DFT results

Compound; System; Functional; Shortest C–Ru bond length between adsorbate and surface [angstrom]; Length of the C–O bond in the adsorbed state [angstrom]
CO on Ru(0001) with 5.9 preadsorbed Cl atoms per nm²; 1.02 nm² cell; rev-vdW-DF2; 1.89; 1.16